Computed values

compound	symmetry	system	method	atomic volume [Å^3/atom]
Ni2Cu7Sn3	P3m1	at 5 GPa	MACE-MPA-0 (machine-learned potential)	13.5